r2SCAN gives HfInPd2 (space group Fm-3m) a total magnetic moment per atom of 0.0 μ_B/atom.
SCAN gives CrO2Pd (space group R-3m) a C33 of 563 GPa, a C44 of 52.3 GPa and a C66 of 78.9 GPa.